Compound & Space group & Case & Theory & Calculated band gap [eV] \\
\hline
orthorhombic NbReS2Te2 & Imm2, No. 44 & - & HSE & 0.00 \\
CsK2InF4 & Cm & - & DD-r²SCANH & 5.78 \\
monoclinic Hf3SnS8 & P2/m, No. 10 & - & HLE16 & 1.02 \\
orthorhombic HfPdSi2 & Pmc2_1, No. 26 & (010)-oriented surface, slab thickness = 13.9 Å & r²SCAN+rVV10+SOC & 0.00 \\
tetragonal Sn3Sb2As & I4/mmm, No. 139 & (110)-oriented surface, slab thickness = 12.0 Å & HSE & 0.00 \\
LaYAu4 & - & (101) film, ~10 Å thick & HSE & 0.00 \\
AgAl6 & I4/mmm & (001) surface, 13.7 Å film & HSE & 0.00 \\
monoclinic TiCo2NiSi2 & P2_1/m, No. 11 & - & HSE & 0.00 \\
monoclinic Ni6CuAgSnPb11 & Pm, No. 6 & - & HISS & 0.00 \\
Pd2Ni6N & - & (111) film, approximately 8 Å thick, indexed in the ordered unit cell, with Cu on the outermost Ni sites & r²SCAN & 0.00 \\
LuCd & - & (110) film, about 13 Å thick, with In for the outermost Cd & HSE & 0.00 \\
monoclinic YScTa2Ir4Sb3P & Pm, No. 6 & - & HSE03 & 1.25 \\